{"formula": "tetragonal F6 Pb1 Sn1 Tl2", "sg": "P4/mmm", "xc": "SevenNet-0 (machine-learned potential)", "formation energy per atom [eV atom⁻¹]": -2.02}
{"formula": "Sc2AlSb3", "sg": "P-6m2", "xc": "PET-OMat-S (machine-learned potential)", "formation energy per atom [eV atom⁻¹]": -0.49}
{"formula": "orthorhombic Ag5 Al3 Sb4", "sg": "Pmm2", "xc": "LDA", "formation energy per atom [eV atom⁻¹]": 0.12}
{"formula": "orthorhombic Co1 Cu1 Sn2", "sg": "Pnnm", "xc": "PBE", "formation energy per atom [eV atom⁻¹]": -0.01}
{"formula": "monoclinic Cu7 In1 O4", "sg": "P2/m", "xc": "MACE-MPA-0+D3(BJ) (machine-learned potential)", "formation energy per atom [eV atom⁻¹]": -0.43}
{"formula": "monoclinic ordered Sn0.25Ge0.75S", "sg": "Pm", "xc": "PBEsol", "formation energy per atom [eV atom⁻¹]": -0.31}
{"formula": "orthorhombic Hf1 O4 Sn1", "sg": "Imma", "xc": "PBE", "remark": "doubtful: it includes the strain energy of another functional's geometry", "formation energy per atom [eV atom⁻¹]": -2.25}
{"formula": "trigonal Hf1 N3 Ti1 Zr1", "sg": "P3m1", "xc": "LDA", "remark": "doubtful: it includes the strain energy of another functional's geometry", "formation energy per atom [eV atom⁻¹]": -2.16}